With DFT (r2SCAN), we obtain for the (100) face of In4AuRh [P4/mmm, no. 123] (AuIn2-terminated, with RhIn2 beneath) a work function of 4.3 eV. Calculations on the (010) face of PtY2S [Cmcm, no. 63] (S-terminated, with Y beneath) with DFT (r2SCAN) yield a work function of 2.6 eV.